Simulation summary

- TiAl2 (space group Cmmm): r2SCAN energy of the cheapest swap of two unlike atoms 1.60 eV
- Sn3Ti2 (space group #64): r2SCAN energy of the cheapest swap of two unlike atoms 1.93 eV
- C15 Cr2Ti: r2SCAN energy of the cheapest swap of two unlike atoms 1.57 eV
- CuGaMg2S4 (space group #121): HSE06 energy of the cheapest swap of two unlike atoms 0.32 eV
- CMn6NZn2 (space group #123): r2SCAN energy of the cheapest swap of two unlike atoms 1.46 eV
- MnCoB (space group Fmmm): r2SCAN energy of the cheapest swap of two unlike atoms -0.40 eV
- VFeSi (space group P-62m): r2SCAN energy of the cheapest swap of two unlike atoms 0.69 eV
- lithium orthoantimonate (space group #13): r2SCAN energy of the cheapest swap of two unlike atoms 2.52 eV
- cubic antiperovskite AuCa3N: r2SCAN energy of the cheapest swap of two unlike atoms 3.87 eV
- GaKSb4 (space group #62): r²SCAN+rVV10 energy of the cheapest swap of two unlike atoms 1.22 eV
- AgCdCuS4Si (space group #82): r²SCAN+rVV10 energy of the cheapest swap of two unlike atoms 0.17 eV
- BiIn3Te2 (space group #156), elements: metals: r²SCAN+rVV10 energy of the cheapest swap of two unlike atoms -0.32 eV